[r2SCAN] Sr8Pd3Ag2 (No. 65): bandwidth of hyperbolic dispersion = 0.00 eV, mean interband ε″ (800–2500 nm) = 31
[r2SCAN] Sr3Zn3Al8 (No. 71): bandwidth of hyperbolic dispersion = 0.00 eV, mean interband ε″ (800–2500 nm) = 45
[r2SCAN] Co3FeN4 (No. 121): bandwidth of hyperbolic dispersion = 0.00 eV, mean interband ε″ (800–2500 nm) = 61
[r2SCAN] HfAu2Zn3 (P6/mmm): bandwidth of hyperbolic dispersion = 0.00 eV, mean interband ε″ (800–2500 nm) = 37